Simulation summary

Vacancy-assisted Sn migration in RhAl in Pm-3m (initial Sn substitution on the Rh sublattice with an Rh vacancy, most stable pair places Sn on an Al site, chemical-potential bounds set by the pure elements or zero vacancy formation energy, no other compounds considered) was studied in PBEsol on r2SCAN geometries (remark: the same calculation in r2SCAN missed its lab check; may not be converged with the cell's size; an upper bound; diffusion in real samples may be far faster), where its activation energy for diffusion including vacancy formation in the rhodium-rich limit equals 4.99 eV and its activation energy for diffusion including vacancy formation in the aluminum-rich limit equals 3.05 eV.
AlI3(ads) → AlI2(ads) + I(ads) on Al-terminated Al3Ta(110), CH3O-precovered at 8.6 nm⁻² (simulation cell of 1.4 nm² in the surface plane) was studied in RPBE//rev-vdW-DF2 (remark: the layer has a lower arrangement that the search missed; the surface itself rearranges; only an estimate, as no saddle converged; it binds differently on the clean surface), where its transition-state destabilisation relative to the clean surface, both energies referenced to the gas (positive = less stable) equals 3.17 eV.